Computed values

| Formula | Symmetry | Functional | Result |
|---|---|---|---|
| Y2Mn3Ga | R-3m | r2SCAN | shear modulus 49 GPa; modulus of elasticity in tension 118 GPa |
| rhombohedral Mo3CaP | R-3m | r2SCAN | mass per unit volume 6.31 g/cm³; ΔE vs. competing phases 126 meV atom⁻¹; energy of cohesion 4.89 eV per atom; DOS(EF) 0.53 per eV per atom |
| monoclinic VBi2RbO6 | Cc | r²SCAN+rVV10 | mass per unit volume 6.38 g/cm³; ΔE vs. competing phases 29 meV atom⁻¹; energy of cohesion 4.76 eV per atom |
| ErYO2(SeO4) | Cc | PET-OMat, harmonic, on a structure that the potential relaxed and DFT didn't | lowest zone-center optical phonon frequency (MLIP, imaginary shown as negative) 73 1/cm; ω_max(Γ) (MLIP, no LO-TO splitting) 842 1/cm; phonon ω_min over cell-doubling q (ML potential, < 0 if imaginary) 43 1/cm; wavenumber of the largest imaginary mode from a machine-learned force field (written as negative, 0 if absent) 0 1/cm; phonon ω_max (MLIP) 863 1/cm; average vibrational frequency calculated with a machine-learned force field 346 1/cm |